Computed values

Calculations on monoclinic In₃SbS₆ (space group No. 11) with DFT-r2SCAN yield an a of 10.78 Å, a lattice parameter b of 3.879 Å, a unit-cell edge length c of 12.63 Å, a ρ of 4.558 g/cm^3, a mean nearest-neighbor separation of 2.508 Å and a ∠(a, c) of the conventional cell of 114.8 degrees. With PBEsol+DMFT, we obtain for the (112̄0) facet of trigonal TiCo₂P₂ (space group No. 164) (3.6 Å thick layer) (remark: doubtful: the result may owe much to the strain of another method's geometry) a largest persistent d-electron local moment in the paramagnet of 1.029 μB and a quasiparticle mass renormalization of 3.420. With rigid-ion Morse (force field), we obtain for triclinic Zn₆SiGe₂O₁₂ (space group No. 1) a vt (polycrystal) of 2.694 km/s and a Debye temperature ΘD from the average sound velocity of 385.7 K. Calculations on a neutral Ni vacancy in SrNi2Si (space group Pmmn) (32-atom cell, from the pure elements) with DFT-r2SCAN yield an energy of formation of 1.1 eV. With TASK, we obtain for beta-Po a density of electronic states g(E) within roughly 0.2 eV on either side of the Fermi level of 0.510 states/eV per atom and an average Fermi velocity of 17.90 10⁵ m/s. Calculations on neutral interstitial oxygen in tetragonal Au₂Ag (space group No. 139) (27 atoms/cell) with DFT-HSE06 (remark: doubtful) yield a density of electronic states g(E) within roughly 0.4 eV on either side of the Fermi level of 0.188 states/eV per atom. Calculations on the (11-20) surface of Sc6TeO12 (space group R-3) (9.2 Å film) with DFT-PBEsol yield a surface formation energy of 1.3 J/m^2. Calculations on the neutral calcium vacancy in tetragonal CaRuCoSi₂ (space group No. 119) (25 atoms/cell) with DFT-r2SCAN yield a density of electronic states g(E) within roughly 0.4 eV on either side of the Fermi level of 0.468 states/eV per atom. Calculations on the neutral silver vacancy (site 2 of 2) in tetragonal AuAg₃ (space group No. 139) (32 atoms/cell) with mBEEF (remark: doubtful) yield a density of electronic states g(E) within roughly 0.4 eV on either side of the Fermi level of 0.256 states/eV per atom. With DFT-PBEsol, we obtain for tetragonal CaRhBi₂ (space group No. 129) a heat of formation of -0.5 eV/atom. Calculations on a neutral H interstitial in RbBeCl3 (space group C2/m) (30-atom cell) with v2-sregTM yield a total magnetization of the cell of 1 μB. With HSE12s, we obtain for monoclinic Sr₂IrCd₂ (space group No. 12) a density of electronic states g(E) within roughly 0.4 eV on either side of the Fermi level of 0.431 states/eV per atom. With DFT-HSE06, we obtain for the (110) surface of LuPo (space group Fm-3m) (13.0 Å film) a density of electronic states g(E) within roughly 0.2 eV on either side of the Fermi level of 0.620 states/eV per atom. With r²SCAN+D3(BJ), we obtain for a sheet of Hf3ZrS4Te4 (space group Pm) (2 layers) a density of electronic states g(E) within roughly 0.2 eV on either side of the Fermi level of 0.107 states/eV per atom. Calculations on the neutral barium vacancy in tetragonal Ba₂Ga₃Sn₅ (space group No. 115) (30 atoms/cell) with rev-vdW-DF2 yield a density of electronic states g(E) within roughly 0.4 eV on either side of the Fermi level of 0.438 states/eV per atom. Calculations on the neutral chlorine self-interstitial in rhombohedral KNa₂SbCl₆ (space group No. 146) (supercell size: 30 atoms, reference: pure elements) with DFT (LDA) (remark: doubtful: it includes the strain energy of another functional's geometry) yield an energy of formation of -0.2 eV.